Computed values

With HSE06 hybrid DFT, we obtain for Si-site La in 4H-SiC (on the 2a site with 4 C neighbours at a mean 1.88 Å) (remark: less sure for a partly filled d or f shell; a charge may not be stable; the host's gap may be too narrow; not checked against measurements) a transition level ε(2+/1+) measured from the VBM of 0.15 eV and a transition level ε(2+/1+) measured down from the CBM of 2.99 eV.
With r²SCAN with HSE06 band edges, we obtain for Se-site C in Se1 Zn1 (remark: the host's gap may be too narrow) a transition level ε(1-/2-) measured from the VBM of 1.29 eV and a transition level ε(1-/2-) measured down from the CBM of 1.13 eV.
Calculations on P_Se in free-standing monolayer 1T-HfSe2 with rev-vdW-DF2 (remark: depends on the cell's size; one charge is never the lowest in HSE06 (negative U); such values missed their lab check) yield a transition level ε(1+/0) measured from the VBM of -0.62 eV, a transition level ε(1+/0) measured down from the CBM of 1.19 eV and a defect level ε(+1/0) with respect to the vacuum level of -6.31 eV.
With r²SCAN+rVV10 with HSE06 band edges, we obtain for Ta in an interstitial position in h-BN (remark: a lower state may be missing; spin-orbit coupling matters here, and is left out; less sure for a partly filled d or f shell; an unsure finite-size correction; the host's gap may be too narrow) a transition level ε(2+/1+) measured from the VBM of 2.00 eV and a transition level ε(2+/1+) measured down from the CBM of 3.51 eV.
Calculations on Co in an interstitial position in tetragonal ZrO2 with HSE06 hybrid DFT (remark: a lower state may be missing; less sure for a partly filled d or f shell; an unsure finite-size correction; the carriers may be the host's own; a charge may not be stable; the host's gap may be too narrow; this method missed its lab check) yield a transition level ε(7+/6+) measured from the VBM of 0.62 eV and a transition level ε(7+/6+) measured down from the CBM of 5.12 eV.
With HSE06 hybrid DFT, we obtain for Hf-site La in Hf1 O4 Si1 (No. 141) (in its lowest form at each charge) (remark: not checked against measurements) a transition level ε(1+/0) measured from the VBM of 0.32 eV, a pressure coefficient of the (+1/0) charge transition level with respect to the valence band edge of -5 meV/GPa and a d[EC − ε(+1/0)]/dP of 29 meV/GPa.
With DD-RSH-CAM, we obtain for S-site Ge in cubic CdS (No. 216) a transition level ε(4+/2+) measured from the VBM of 1.21 eV, a transition level ε(4+/2+) measured down from the CBM of 1.47 eV, a transition level ε(2+/0) measured from the VBM of 1.44 eV, a transition level ε(2+/0) measured down from the CBM of 1.24 eV, a transition level ε(0/1-) measured from the VBM of 2.14 eV and a transition level ε(0/1-) measured down from the CBM of 0.54 eV.
With DD-r²SCAN, we obtain for a pair made of Al-site Si and an Al vacancy defect in Al1 N1 (in its lowest form at each charge) (remark: not checked against measurements) a transition level ε(0/1-) measured from the VBM of 2.57 eV, a pressure coefficient of the (0/-1) charge transition level with respect to the valence band edge of 3 meV/GPa and a d[EC − ε(0/-1)]/dP of 41 meV/GPa.
With dielectric-dependent range-separated hybrid r²SCAN, we obtain for O adatom on free-standing monolayer MoSi2N4 (remark: such values missed their lab check) a transition level ε(1+/0) measured from the VBM of 0.12 eV, a transition level ε(1+/0) measured down from the CBM of 2.73 eV, a defect level ε(+1/0) with respect to the vacuum level of -5.91 eV, a transition level ε(0/1-) measured from the VBM of 0.83 eV, a transition level ε(0/1-) measured down from the CBM of 2.01 eV and a defect level ε(0/-1) with respect to the vacuum level of -5.19 eV.
Calculations on N replacing one Se atom in isolated 1L puckered SnSe with r²SCAN+rVV10 (remark: such values missed their lab check) yield a transition level ε(1+/1-) measured from the VBM of 0.19 eV, a transition level ε(1+/1-) measured down from the CBM of 1.20 eV and a defect level ε(+1/-1) with respect to the vacuum level of -4.46 eV.
Calculations on In-site Ru in ordered In0.75Al0.25As (No. 215) (an ordered alloy) with DD-RSH-CAM (remark: spin-orbit coupling matters here, and is left out; less sure for a partly filled d or f shell; a lower state may be missing) yield a transition level ε(1+/0) measured from the VBM of 0.54 eV, a transition level ε(1+/0) measured down from the CBM of 0.61 eV, a transition level ε(0/1-) measured from the VBM of 0.92 eV and a transition level ε(0/1-) measured down from the CBM of 0.23 eV.
With HSE06 hybrid DFT, we obtain for a pair made of Si-site C and a Si vacancy defect in zinc-blende Si0.5Ge0.5 (No. 216) (an ordered alloy, net spin 0 μB at charge 0 and 1 μB at charge -1) (remark: the same atoms are lower as another defect; the spin is unsure) a transition level ε(0/1-) measured from the VBM of 0.46 eV and a transition level ε(0/1-) measured down from the CBM of 0.63 eV.
Calculations on one additional La atom in an amorphous SiOₓ network with x = 1.5 (mean over cells' lowest sites) with HSE06 on r²SCAN geometries (remark: not checked against measurements; the glass is a bond-switching model) yield a transition level ε(3+/1+) measured from the VBM of 0.76 eV and a transition level ε(1+/0) measured from the VBM of 2.79 eV.
Calculations on La-site Al in hexagonal La2O3 (net spin 1 μB at charge +1 and 0 μB at charge 0) with r2SCAN meta-GGA (remark: the host itself traps this carrier about as well; this method missed its lab check) yield a transition level ε(1+/0) measured from the VBM of 0.09 eV and a transition level ε(1+/0) measured down from the CBM of 4.14 eV.
With r2SCAN meta-GGA, we obtain for a pair made of O-site F and Hf-site Ti in Hf1 O2 (No. 29) (in its lowest form at each charge) (remark: not checked against measurements) a transition level ε(0/1-) measured from the VBM of 4.07 eV, a pressure coefficient of the (0/-1) charge transition level with respect to the valence band edge of 22 meV/GPa and a d[EC − ε(0/-1)]/dP of -11 meV/GPa.
Calculations on a pair made of In-site W and an In vacancy defect in Ga1 In1 O4 Zn1 (No. 10) (with its cations ordered, in its lowest form at each charge) with DD-r²SCAN (remark: not checked against measurements) yield a transition level ε(1+/0) measured from the VBM of 1.51 eV, a pressure coefficient of the (+1/0) charge transition level with respect to the valence band edge of -13 meV/GPa and a d[EC − ε(+1/0)]/dP of 36 meV/GPa.
With DD-RSH-CAM, we obtain for interstitial Al in alpha-quartz SiO2 (P3221) (remark: a lower state may be missing; the host's gap may be too wide; this method missed its lab check) a transition level ε(3+/1+) measured from the VBM of 5.45 eV, a transition level ε(3+/1+) measured down from the CBM of 5.48 eV, a transition level ε(1+/1-) measured from the VBM of 7.95 eV and a transition level ε(1+/1-) measured down from the CBM of 2.97 eV.
With HSE06 hybrid DFT, we obtain for In-site Ru in bixbyite In2O3 (No. 206) (on the 8a site with 6 O neighbours at a mean 2.18 Å) (remark: less sure for a partly filled d or f shell; the host's gap may be too narrow) a transition level ε(2+/1+) measured from the VBM of 1.33 eV, a transition level ε(2+/1+) measured down from the CBM of 1.28 eV, a transition level ε(1+/0) measured from the VBM of 2.40 eV and a transition level ε(1+/0) measured down from the CBM of 0.21 eV.
Calculations on Sb on Se's site in monoclinic As2Se3 (P21/c) (on the 4e site with 2 As neighbours at a mean 2.45 Å) with r²SCAN+rVV10 with HSE06 band edges (remark: this method missed its lab check) yield a transition level ε(1+/0) measured from the VBM of 0.50 eV, a transition level ε(1+/0) measured down from the CBM of 1.49 eV, a transition level ε(0/1-) measured from the VBM of 1.02 eV and a transition level ε(0/1-) measured down from the CBM of 0.98 eV.
Calculations on N-site Ge in beta-Si3N4 (in its lowest form at each charge) with r2SCAN meta-GGA (remark: its two charges lie on unlike sites or axes; not checked against measurements) yield a transition level ε(1+/1-) measured from the VBM of 2.44 eV, a pressure coefficient of the (+1/-1) charge transition level with respect to the valence band edge of -12 meV/GPa and a d[EC − ε(+1/-1)]/dP of 26 meV/GPa.
With PBEsol on r²SCAN geometries, we obtain for one La atom incorporated in the a-SiC:H network with 42% H (mean over cells' lowest sites) (remark: not checked against measurements; the glass is a bond-switching model; charge or spin leaves the guest in some cells) a transition level ε(1+/0) measured from the VBM of 1.89 eV.
With HSE06 hybrid DFT, we obtain for interstitial Cr in β-Ga2O3 (C2/m) (remark: a lower state may be missing; less sure for a partly filled d or f shell; a charge may not be stable; the host's gap may be too narrow; this method missed its lab check) a transition level ε(2+/1+) measured from the VBM of 3.82 eV, a transition level ε(2+/1+) measured down from the CBM of 0.41 eV, a transition level ε(1+/0) measured from the VBM of 3.98 eV and a transition level ε(1+/0) measured down from the CBM of 0.25 eV.
Calculations on Ru on Ga's site in zinc-blende GaAs (F-43m) (net spin 0 μB at charge +1 and 1 μB at charge 0) with r2SCAN meta-GGA (remark: this method missed its lab check) yield a transition level ε(1+/0) measured from the VBM of 0.50 eV and a transition level ε(1+/0) measured down from the CBM of 0.46 eV.
Calculations on a substitutional Nb atom in Si (net spin 1 μB at charge 0 and 2 μB at charge -1) with HISS (remark: this method missed its lab check) yield a transition level ε(0/1-) measured from the VBM of 0.85 eV and a transition level ε(0/1-) measured down from the CBM of 0.57 eV. When Si (Fd-3m) is measured, the defect level below the conduction band is 0.28 eV (for Nb, acceptor, Nb implanted, junction space-charge techniques).
Calculations on Mg on Ga's site next to a vacancy of N in wurtzite GaN (P63mc) (in its lowest form at each charge) with DD-r²SCAN (remark: its two charges lie on unlike sites or axes; not checked against measurements) yield a transition level ε(2+/0) measured from the VBM of 0.95 eV, a pressure coefficient of the (+2/0) charge transition level with respect to the valence band edge of -36 meV/GPa and a d[EC − ε(+2/0)]/dP of 73 meV/GPa.
With HSE06 hybrid DFT, we obtain for W in an interstitial position in rhombohedral YOF (remark: a lower state may be missing; spin-orbit coupling matters here, and is left out; less sure for a partly filled d or f shell; the host's gap may be too narrow; this method missed its lab check) a transition level ε(4+/3+) measured from the VBM of 2.39 eV, a transition level ε(4+/3+) measured down from the CBM of 4.24 eV, a transition level ε(3+/2+) measured from the VBM of 2.67 eV, a transition level ε(3+/2+) measured down from the CBM of 3.96 eV, a transition level ε(2+/1+) measured from the VBM of 4.58 eV and a transition level ε(2+/1+) measured down from the CBM of 2.05 eV.
Calculations on NO at an tellurium site in freestanding monolayer 2H-MoTe2 with r²SCAN+rVV10 (remark: such values missed their lab check) yield a transition level ε(1+/0) measured from the VBM of 0.05 eV, a transition level ε(1+/0) measured down from the CBM of 1.12 eV, a defect level ε(+1/0) with respect to the vacuum level of -5.03 eV, a transition level ε(0/1-) measured from the VBM of 0.75 eV, a transition level ε(0/1-) measured down from the CBM of 0.43 eV and a defect level ε(0/-1) with respect to the vacuum level of -4.33 eV.
Calculations on Ge_Sn in free-standing monolayer 1T-SnS2 with dielectric-dependent range-separated hybrid r²SCAN (remark: depends on the cell's size; such values missed their lab check) yield a transition level ε(0/1-) measured from the VBM of 3.19 eV, a transition level ε(0/1-) measured down from the CBM of 0.39 eV and a defect level ε(0/-1) with respect to the vacuum level of -4.84 eV.
With HSE06 hybrid DFT, we obtain for a Si vacancy defect in sinoite (Si2N2O) (net spin 1 μB at charge -1 and 0 μB at charge -2, in a metastable form at charge -2) (remark: one charge is never the lowest (negative U)) a transition level ε(1-/2-) measured from the VBM of 2.51 eV and a transition level ε(1-/2-) measured down from the CBM of 4.09 eV.
With r2SCAN meta-GGA, we obtain for an In atom inserted into amorphous Si2N2O (mean over cells' lowest sites) (remark: not checked against measurements; a learned potential made the glass; charge or spin leaves the guest in some cells; the guest binds to a flaw of the glass in some cells) a transition level ε(1+/0) measured from the VBM of 2.42 eV.
Calculations on Ga-site Fe in Ga1 P1 with r²SCAN with HSE06 band edges (remark: less sure for a partly filled d or f shell; this method missed its lab check) yield a transition level ε(0/1-) measured from the VBM of 0.95 eV, a transition level ε(0/1-) measured down from the CBM of 1.31 eV, a transition level ε(1-/2-) measured from the VBM of 1.87 eV and a transition level ε(1-/2-) measured down from the CBM of 0.39 eV. Experiment gives Ga1 P1 (F-43m) a defect level above the valence band of 700 meV (for Fe, acceptor, Fe3+ (d5)), a defect level below the conduction band of 0.26 eV (for Fe, acceptor, one of two levels), a defect level above the valence band of 0.7 eV (for Fe, acceptor, Fe3+/Fe2+ transition, photoionization onset, optical absorption threshold) and a defect level below the conduction band of 1.4 eV (single crystal, for Fe, deep acceptor on Ga site, Fe2+ (5E) level to conduction band, optical, photoconductivity threshold).
Calculations on O-site P in cubic Y2O3 (No. 206) with r²SCAN with HSE06 band edges (remark: an unsure finite-size correction; the host's gap may be too narrow; this method missed its lab check) yield a transition level ε(5+/1+) measured from the VBM of 2.38 eV and a transition level ε(5+/1+) measured down from the CBM of 3.27 eV.